{"compound": "isolated neutral P–Kr diatomic system", "system": "lowest electronic state found, relative to the separate atoms", "method": "scalar-relativistic LDA", "remark": "not checked against measurements", "interaction potential at an internuclear distance of 1.8 Å [eV]": 4.296, "interaction potential at an internuclear distance of 2 Å [eV]": 2.120, "interaction potential at an internuclear distance of 2.2 Å [eV]": 1.287, "interaction potential at an internuclear distance of 2.4 Å [eV]": 1.038, "interaction potential at an internuclear distance of 2.6 Å [eV]": 0.472, "interaction potential at an internuclear distance of 2.8 Å [eV]": 0.176}